DFT results

r²SCAN on HSE06 geometries predicts that the Al-C pair (Al_Zr–C_O) in baddeleyite (zirconia) (charge 0, spin 1/2, on the O site with 3 Zr at a mean 2.09 Å, about C1 symmetry, nucleus: Zr with 7 O at 2.06 to 2.29 Å and 1 C at 2.78 Å, 2.78 Å from the atom with the most spin) (remark: this charge is never the stable one) has a ⁹¹Zr quadrupole coupling constant C_Q of -26.6 MHz and a Voronoi atomic spin population ρ of 0.045 electrons.
hybrid DFT (HSE06) gives the Si-Si pair (Si_Hf–Si_Hf) in ordered Hf₀.₅Zr₀.₅O₂ (Pc, No. 7) (polar orthorhombic phase, Hf and Zr in alternate (001) planes, charge +1, spin 1/2, about C1 symmetry, nucleus: Zr with 7 O at 2.05 to 2.66 Å, 2.66 Å from the atom with the most spin) (remark: a lower, rearranged state exists) a ⁹¹Zr quadrupole coupling constant C_Q of -58.8 MHz, an asymmetry of the EFG tensor of 0.24, a Voronoi atomic spin population ρ of -0.003 electrons and an integrated d spin density inside the atomic PAW sphere of -0.001 electrons.